crystal & case & functional & remark & result \\
\hline
Ge(111), with one H on each top Ge atom & etch step (*Ge)GeBr3 + H2O(g) → *GeH + GeBr3(OH)(g) (H2O breaking the last Ge-Ge back bond), 1.25 nm² cell & transition-state theory on HSE06-D3(BJ)//r2SCAN+rVV10 & r2SCAN+rVV10 missed its lab check on barriers; a barrierless path may exist; a lower path may exist; its electronic state is in doubt & log10 of the rate of crossing the barrier in s⁻¹ (from the gas at 1 Torr, per free site, 25 °C) -35.0; log10 of the rate of crossing the barrier in s⁻¹ (from the gas at 1 Torr, per free site, 250 °C) -19.0; log10 of the rate of crossing the barrier in s⁻¹ (from the gas at 1 Torr, per free site, 600 °C) -10.3; log10 of the rate constant of crossing the barrier in s⁻¹ (from the adsorbed state, 25 °C) -29.8; log10 of the rate constant of crossing the barrier in s⁻¹ (from the adsorbed state, 250 °C) -12.4 \\
adsorbate-free AlAs(110) & reaction As(CH3)3(g) → As(CH3)2* + CH3* (dissociative adsorption; As(CH3)2 goes to the As atom and CH3 to the Al atom) at two bonded surface atoms (bare Al and bare As), 1.36 nm² cell & transition-state theory on RPBE//r2SCAN+rVV10 & r2SCAN+rVV10 missed its lab check on barriers & log10 of the rate of crossing the barrier in s⁻¹ (from the gas at 1 Torr, per free site, 400 °C) -10.9; log10 of the rate of crossing the barrier in s⁻¹ (from the gas at 1 Torr, per free site, 550 °C) -8.6; log10 of the rate of crossing the barrier in s⁻¹ (from the gas at 1 Torr, per free site, 700 °C) -7.0; log10 of the rate constant of crossing the barrier in s⁻¹ (from the adsorbed state, 400 °C) -1.2; log10 of the rate constant of crossing the barrier in s⁻¹ (from the adsorbed state, 550 °C) 1.4; log10 of the rate constant of crossing the barrier in s⁻¹ (from the adsorbed state, 700 °C) 3.3 \\
(100) LiF surface & ligand transfer F* + HBr → Br* + HF, which hands Br to a top Li atom (originally bonded to 5 F), 1.18 nm² cell & transition-state theory on HSE06-D3(BJ)//r2SCAN+rVV10 & r2SCAN+rVV10 missed its lab check on barriers; a lower path may exist; the saddle may be that of another motion & log10 of the rate of crossing the barrier in s⁻¹ (from the gas at 1 Torr, per free site, 150 °C) -1.7; log10 of the rate of crossing the barrier in s⁻¹ (from the gas at 1 Torr, per free site, 250 °C) -0.8; log10 of the rate of crossing the barrier in s⁻¹ (from the gas at 1 Torr, per free site, 350 °C) -0.2; log10 of the rate constant of crossing the barrier in s⁻¹ (from the adsorbed state, 150 °C) 4.0; log10 of the rate constant of crossing the barrier in s⁻¹ (from the adsorbed state, 250 °C) 5.7; log10 of the rate constant of crossing the barrier in s⁻¹ (from the adsorbed state, 350 °C) 6.8 \\
(101) α-cristobalite SiO$_2$ bearing 4.9 NH$_2$ groups per nm² & etch step (*O)3SiF + HCl(g) → (*O)2SiClF + *OH (HCl breaking the Si-O back bond), 1.63 nm² cell & transition-state theory on HSE06-D3(BJ)//r2SCAN+rVV10 with a ωB97M-V cluster correction & r2SCAN+rVV10 missed its lab check on barriers; the surface is metastable, as it has a lower form & log10 of the rate of crossing the barrier in s⁻¹ (from the gas at 1 Torr, per free site, 25 °C) -18.5; log10 of the rate of crossing the barrier in s⁻¹ (from the gas at 1 Torr, per free site, 250 °C) -9.6; log10 of the rate of crossing the barrier in s⁻¹ (from the gas at 1 Torr, per free site, 600 °C) -4.8 \\
otherwise H-covered AlN(0001) & reaction In(CH3)3(g) + NH2* → NH(In(CH3)2)* + CH4(g) (exchange with a surface group; the two bonds swap partners) at a surface Al atom, H on three top atoms in four, a neighbouring Al bears H, 1.00 nm² cell & transition-state theory on HSE06-D3(BJ)//r2SCAN+rVV10 & not checked against measurements; a lower path may exist; other bonds change too; the surface rearranged as it relaxed & log10 of the rate of crossing the barrier in s⁻¹ (from the gas at 1 Torr, per free site, 1100 °C) 0.1; log10 of the rate of crossing the barrier in s⁻¹ (from the gas at 1 Torr, per free site, 1350 °C) 0.2; log10 of the rate of crossing the barrier in s⁻¹ (from the gas at 1 Torr, per free site, 1600 °C) 0.4 \\
β2(2×4) reconstruction of otherwise bare GaAs(001) & reaction PH3(g) + CH3* → PH2* + CH4(g) (exchange with a surface group; the molecule's H atom bonds to the surface group's C atom, and the rest of the molecule stays on the surface) at a surface Ga atom at the trench's edge, a neighbouring As bears H, 2.55 nm² cell & transition-state theory on r2SCAN+rVV10 & not checked against measurements & log10 of the rate of crossing the barrier in s⁻¹ (from the gas at 1 Torr, per free site, 400 °C) -2.2; log10 of the rate of crossing the barrier in s⁻¹ (from the gas at 1 Torr, per free site, 550 °C) -1.4; log10 of the rate of crossing the barrier in s⁻¹ (from the gas at 1 Torr, per free site, 700 °C) -0.8; log10 of the rate constant of crossing the barrier in s⁻¹ (from the adsorbed state, 400 °C) 2.8; log10 of the rate constant of crossing the barrier in s⁻¹ (from the adsorbed state, 550 °C) 4.5; log10 of the rate constant of crossing the barrier in s⁻¹ (from the adsorbed state, 700 °C) 5.7 \\
fluorinated rutile SnO2(110), with 9.3 F per nm² & ligand transfer F* + HCl → Cl* + HF, which hands Cl to a top Sn atom (originally bonded to 5 O and 1 F), 1.29 nm² cell & transition-state theory on HSE06-D3(BJ)//r2SCAN+rVV10 & r2SCAN+rVV10 missed its lab check on barriers; sensitive to the slab's thickness & log10 of the rate of crossing the barrier in s⁻¹ (from the gas at 1 Torr, per free site, 150 °C) -5.3; log10 of the rate of crossing the barrier in s⁻¹ (from the gas at 1 Torr, per free site, 250 °C) -3.9; log10 of the rate of crossing the barrier in s⁻¹ (from the gas at 1 Torr, per free site, 350 °C) -2.8; log10 of the rate constant of crossing the barrier in s⁻¹ (from the adsorbed state, 150 °C) 0.3; log10 of the rate constant of crossing the barrier in s⁻¹ (from the adsorbed state, 250 °C) 2.3; log10 of the rate constant of crossing the barrier in s⁻¹ (from the adsorbed state, 350 °C) 3.8 \\
otherwise clean GaP(001)-2×4 with mixed dimers & reaction H2(g) + Cl* → H* + HCl(g) (exchange with a surface group; the molecule's H atom bonds to the surface group's Cl atom, and the rest of the molecule stays on the surface) at a surface Ga atom, a neighbouring P bears H, 2.36 nm² cell & transition-state theory on HSE06-D3(BJ)//r2SCAN+rVV10 & not checked against measurements & log10 of the rate of crossing the barrier in s⁻¹ (from the gas at 1 Torr, per free site, 400 °C) -5.2; log10 of the rate of crossing the barrier in s⁻¹ (from the gas at 1 Torr, per free site, 550 °C) -3.6; log10 of the rate of crossing the barrier in s⁻¹ (from the gas at 1 Torr, per free site, 700 °C) -2.5 \\
fluorinated α-Al$_2$O$_3$ (0001) surface with an F coverage of 10.2 nm⁻² & ligand transfer F* + BCl3 → Cl* + BFCl2, which hands Cl to a top Al atom (originally bonded to 2 O and 2 F; already with 1 Cl in place of as many F), 1.37 nm² cell & transition-state theory on rev-vdW-DF2//r2SCAN+rVV10 & r2SCAN+rVV10 missed its lab check on barriers; a lower path may exist; the saddle may be that of another motion; the starting surface has a lower form & log10 of the rate of crossing the barrier in s⁻¹ (from the gas at 1 Torr, per free site, 150 °C) -24.0; log10 of the rate of crossing the barrier in s⁻¹ (from the gas at 1 Torr, per free site, 250 °C) -19.3; log10 of the rate of crossing the barrier in s⁻¹ (from the gas at 1 Torr, per free site, 350 °C) -16.1; log10 of the rate constant of crossing the barrier in s⁻¹ (from the adsorbed state, 150 °C) -15.2; log10 of the rate constant of crossing the barrier in s⁻¹ (from the adsorbed state, 250 °C) -9.9; log10 of the rate constant of crossing the barrier in s⁻¹ (from the adsorbed state, 350 °C) -6.4 \\
slab of Si(110) whose top-layer atoms are each capped with one H & etch step (*Si)(*SiH)2SiH + NF2(g) → (*Si)(*SiH)2Si• + NHF2(g) (NF2• taking H), 1.25 nm² cell & transition-state theory on HSE06-D3(BJ)//r2SCAN+rVV10 with a ωB97M-V cluster correction & r2SCAN+rVV10 missed its lab check on barriers; semilocal DFT tends to lower or remove radicals' barriers & log10 of the rate of crossing the barrier in s⁻¹ (from the gas at 1 Torr, per free site, 25 °C) -7.3; log10 of the rate of crossing the barrier in s⁻¹ (from the gas at 1 Torr, per free site, 250 °C) -3.0; log10 of the rate of crossing the barrier in s⁻¹ (from the gas at 1 Torr, per free site, 600 °C) -0.5; log10 of the rate constant of crossing the barrier in s⁻¹ (from the adsorbed state, 25 °C) 1.1 \\
β-Si$_3$N$_4$ (0001) slab with 6.0 surface NH$_2$ and 6.0 surface NH per square nanometer & etch step (*N)2(*NH)SiF + HCl(g) → (*N)(*NH)SiClF + *NH (HCl breaking the Si-N back bond (to *N)), 1.50 nm² cell & transition-state theory on r2SCAN+rVV10 & this method missed its lab check on barriers; a higher saddle may lie on the way; the saddle covers only a later part of the step & log10 of the rate of crossing the barrier in s⁻¹ (from the gas at 1 Torr, per free site, 250 °C) -13.3; log10 of the rate of crossing the barrier in s⁻¹ (from the gas at 1 Torr, per free site, 600 °C) -7.0; log10 of the rate constant of crossing the barrier in s⁻¹ (from the adsorbed state, 25 °C) -31.1; log10 of the rate constant of crossing the barrier in s⁻¹ (from the adsorbed state, 250 °C) -12.1; log10 of the rate constant of crossing the barrier in s⁻¹ (from the adsorbed state, 600 °C) -2.0 \\
(10$\bar{1}$4) MgCl$_2$ surface & ligand transfer Cl* + CH3COOH → CH3COO* + HCl, which hands CH3COO to a top Mg atom (originally bonded to 5 Cl), 1.56 nm² cell & transition-state theory on HSE06-D3(BJ)//r2SCAN+rVV10 & r2SCAN+rVV10 missed its lab check on barriers; the products lie above the transition state & log10 of the rate of crossing the barrier in s⁻¹ (from the gas at 1 Torr, per free site, 250 °C) 3.5; log10 of the rate of crossing the barrier in s⁻¹ (from the gas at 1 Torr, per free site, 350 °C) 3.1; log10 of the rate constant of crossing the barrier in s⁻¹ (from the adsorbed state, 150 °C) 3.5; log10 of the rate constant of crossing the barrier in s⁻¹ (from the adsorbed state, 250 °C) 5.3; log10 of the rate constant of crossing the barrier in s⁻¹ (from the adsorbed state, 350 °C) 6.5 \\